Computed values

Within r2SCAN + spin-orbit coupling, Al2PtRhCo2Mn2 (No. 115) is found to have an orbital moments (spins along c, Mn) of 0.023 μB and an orbital moments (spins along a, Mn) of 0.024 μB. Within r2SCAN + spin-orbit coupling, Zn5Fe2 (No. 127) is found to have an orbital moments (spins along c, Fe) of 0.065 μB and an orbital moments (spins along a, Fe) of 0.053 μB. Within r2SCAN + spin-orbit coupling, CoCrSi2 (No. 4) is found to have an orbital moments (spins along a, Cr) of 0.009 μB, an orbital moments (spins along a, Co) of -0.005 μB, an orbital moments (spins along c, Cr) of 0.005 μB and an orbital moments (spins along c, Co) of -0.003 μB. Within r2SCAN + spin-orbit coupling, Co6Hf2B (No. 123) is found to have an orbital moments (spins along c, Hf) of -0.015 μB, an orbital moments (spins along c, B) of 0.003 μB, an orbital moments (spins along a, Hf) of -0.013 μB and an orbital moments (spins along a, B) of 0.000 μB. Within r2SCAN + spin-orbit coupling, Ga2Co3Mn (No. 65) is found to have an orbital moments (spins along a, Mn) of 0.016 μB and an orbital moments (spins along c, Mn) of 0.016 μB. Within r2SCAN + spin-orbit coupling, Zn2PtCr (No. 225) is found to have an orbital moments (spins along [1 1 −1], Cr) of 0.000 μB and an orbital moments (spins along [1 −1 0], Cr) of 0.004 μB. Fe2CoZnN (P4/mmm) was studied in r2SCAN + spin-orbit coupling, where its orbital moments (spins along a, Zn) equals -0.002 μB. Ga2CoMn (No. 123) was studied in r2SCAN + spin-orbit coupling, where its orbital moments (spins along c, Mn) equals 0.019 μB and its orbital moments (spins along a, Mn) equals 0.015 μB. AlNi6Mn (No. 123) was studied in r2SCAN + spin-orbit coupling, where its orbital moments (spins along c, Mn) equals 0.013 μB and its orbital moments (spins along a, Mn) equals 0.014 μB. VTeS2 (No. 10) was studied in r2SCAN + spin-orbit coupling, where its orbital moments (spins along b, Te) equals 0.009 μB and its orbital moments (spins along [1 0 −0.21], Te) equals 0.006 μB. Within r2SCAN + spin-orbit coupling, SnTiCo2 (No. 194) is found to have an orbital moments (spins along c, Ti) of -0.016 μB. GaIr2Ni5 (No. 69) was studied in r2SCAN + spin-orbit coupling, where its orbital moments (spins along c, Ir) equals 0.110 μB, its orbital moments (spins along c, Ga) equals 0.002 μB, its orbital moments (spins along b, Ir) equals 0.091 μB and its orbital moments (spins along b, Ga) equals -0.004 μB. Rh2CoNb (No. 123) was studied in r2SCAN + spin-orbit coupling, where its orbital moments (spins along c, Rh) equals 0.008 μB and its orbital moments (spins along a, Rh) equals 0.005 μB. Within r2SCAN + spin-orbit coupling, ZnPd4Fe (No. 123) is found to have an orbital moments (spins along c, Fe) of 0.049 μB and an orbital moments (spins along a, Fe) of 0.038 μB. Within r2SCAN + spin-orbit coupling, Mn3Ti2Ge (No. 194) is found to have an orbital moments (spins along c, Mn) of 0.010 μB, an orbital moments (spins along a, Ti) of -0.012 μB and an orbital moments (spins along a, Mn) of 0.009 μB. Within r2SCAN + spin-orbit coupling, AlFe9La2 (No. 65) is found to have an orbital moments (spins along b, La) of -0.014 μB, an orbital moments (spins along b, Al) of -0.004 μB, an orbital moments (spins along a, La) of -0.016 μB and an orbital moments (spins along a, Al) of -0.003 μB. NiCoV2 (No. 123) was studied in r2SCAN + spin-orbit coupling, where its orbital moments (spins along c, Co) equals 0.040 μB. CrBi2Se4Cl (No. 12) was studied in r2SCAN + spin-orbit coupling, where its orbital moments (spins along [1 0 0.97], Bi) equals -0.002 μB, its orbital moments (spins along [1 0 0.97], Cr) equals -0.009 μB and its orbital moments (spins along b, Bi) equals -0.009 μB. Within r2SCAN + spin-orbit coupling, Ti4CrIr3 (P4/mmm) is found to have an orbital moments (spins along c, Cr) of 0.003 μB and an orbital moments (spins along a, Cr) of 0.006 μB. FeCrV2 (No. 123) was studied in r2SCAN + spin-orbit coupling, where its orbital moments (spins along c, Cr) equals -0.005 μB, its orbital moments (spins along c, Fe) equals 0.039 μB, its orbital moments (spins along a, Cr) equals -0.005 μB and its orbital moments (spins along a, Fe) equals 0.040 μB. Within r2SCAN + spin-orbit coupling, FeNiZn (I4mm) is found to have an orbital moments (spins along c, Fe) of 0.060 μB, an orbital moments (spins along a, Fe) of 0.054 μB and an orbital moments (spins along a, Ni) of 0.029 μB. Ti2FeIr2CuIn2 (P-4m2) was studied in r2SCAN + spin-orbit coupling, where its orbital moments (spins along c, Fe) equals 0.074 μB and its orbital moments (spins along a, Fe) equals 0.070 μB. Within r2SCAN + spin-orbit coupling, Ti3MnCo4 (R-3m) is found to have an orbital moments (spins along c, Mn) of 0.014 μB and an orbital moments (spins along a, Mn) of 0.013 μB. Within r2SCAN + spin-orbit coupling, GdKTe4 (No. 125) is found to have an orbital moments (spins along [110], Te) of 0.001 μB and an orbital moments (spins along [1 −1 0], Te) of 0.004 μB. Within r2SCAN + spin-orbit coupling, CuPtPdMn (No. 216) is found to have an orbital moments (spins along [1 −1 1], Mn) of 0.025 μB, an orbital moments (spins along [1 −1 1], Pd) of 0.003 μB, an orbital moments (spins along [1 −1 1], Pt) of 0.014 μB and an orbital moments (spins along [110], Mn) of 0.027 μB. YVO3 (Imma) was studied in r2SCAN + spin-orbit coupling, where its orbital moments (spins along c, V) equals -0.030 μB. RuCoP (No. 62) was studied in r2SCAN + spin-orbit coupling, where its orbital moments (spins along c, Co) equals 0.024 μB, its orbital moments (spins along c, Ru) equals 0.033 μB, its orbital moments (spins along a, Co) equals 0.024 μB and its orbital moments (spins along a, Ru) equals 0.029 μB. Within r2SCAN + spin-orbit coupling, Al2RhNiCo2Mn2 (No. 115) is found to have an orbital moments (spins along c, Mn) of 0.017 μB and an orbital moments (spins along a, Mn) of 0.017 μB. In2Cu9Ti (No. 166) was studied in r2SCAN + spin-orbit coupling, where its orbital moments (spins along [0.50 1 0.06], Ti) equals -0.018 μB. Pt3CrY2Si4 (No. 115) was studied in r2SCAN + spin-orbit coupling, where its orbital moments (spins along c, Y) equals -0.011 μB and its orbital moments (spins along c, Cr) equals 0.025 μB. Within r2SCAN + spin-orbit coupling, EuCaH2I2 (No. 99) is found to have an orbital moments (spins along c, Eu) of -0.040 μB and an orbital moments (spins along a, Eu) of -0.025 μB. Within r2SCAN + spin-orbit coupling, Ti5FeRu4 (P4/mmm) is found to have an orbital moments (spins along c, Fe) of 0.023 μB and an orbital moments (spins along a, Fe) of 0.023 μB.